Computed values

| crystal | symmetry | system | method | remark | result |
|---|---|---|---|---|---|
| Ta3W5 | P4/mmm, no. 123 | - | SCAN+rVV10 | - | near-Fermi-level density of states (DOS, window half-width ≈ 0.2 eV) 0.431 states/eV per atom |
| MgMnPd4Au2N2 | I4/mmm, no. 139 | - | r2SCAN meta-GGA | not the ground state | near-Fermi-level density of states (DOS, window half-width ≈ 0.2 eV) 0.326 states/eV per atom; spin polarisation in the vicinity of the Fermi level 0.92 %; maximum atom-resolved spin moment 3.333 μB |
| P4Se3 | R-3m | - | r2SCAN+rVV10 | - | near-Fermi-level density of states (DOS, window half-width ≈ 0.2 eV) 0.095 states/eV per atom |
| VFe2Cu | I-4m2 | - | DFT (PBEsol) | doubtful | near-Fermi-level density of states (DOS, window half-width ≈ 0.2 eV) 0.760 states/eV per atom; average band velocity magnitude at E_F 3.008 10⁵ m/s; spin polarisation in the vicinity of the Fermi level -44.23 %; VRH shear modulus G 74.50 GPa; Young's modulus (Voigt–Reuss–Hill average) 198.9 GPa; elastic stiffness coefficient c11 238.6 GPa |
| Y2Fe4Si3Ge | Amm2, no. 38 | - | SCAN | - | near-Fermi-level density of states (DOS, window half-width ≈ 0.2 eV) 0.805 states/eV per atom |
| Pt3B | P6_322, no. 182 | - | LDA (VWN) | - | near-Fermi-level density of states (DOS, window half-width ≈ 0.2 eV) 0.369 states/eV per atom |
| YAuNiGe2 | I-4m2, no. 119 | constrained to the YCuNiGe2 lattice | r2SCAN+rVV10 | - | near-Fermi-level density of states (DOS, window half-width ≈ 0.2 eV) 0.358 states/eV per atom |
| Zr2Se | P6_3/mmc, no. 194 | - | WC | - | near-Fermi-level density of states (DOS, window half-width ≈ 0.2 eV) 0.529 states/eV per atom |
| Ag2CoSiO4 | I-42m | - | N12 | - | near-Fermi-level density of states (DOS, window half-width ≈ 0.2 eV) 0.102 states/eV per atom; spin polarisation in the vicinity of the Fermi level -88.44 %; maximum atom-resolved spin moment 2.472 μB |
| TiTaNbIr | F-43m | -0.5% biaxial strain in the (001) plane | HSE06 hybrid DFT | - | near-Fermi-level density of states (DOS, window half-width ≈ 0.2 eV) 0.650 states/eV per atom; average band velocity magnitude at E_F 4.242 10⁵ m/s; strain energy E_s 1.117 meV atom⁻¹; average in-plane stress (σ_xx + σ_yy)/2 (tensile > 0) -2.210 GPa |
| ZrRhPdAu | Pmmm, no. 47 | - | DFT-LDA | - | near-Fermi-level density of states (DOS, window half-width ≈ 0.2 eV) 0.163 states/eV per atom; average band velocity magnitude at E_F 4.097 10⁵ m/s |
| TaPd2 | I4/mmm, no. 139 | - | SCAN | - | near-Fermi-level density of states (DOS, window half-width ≈ 0.2 eV) 0.388 states/eV per atom; average band velocity magnitude at E_F 5.079 10⁵ m/s |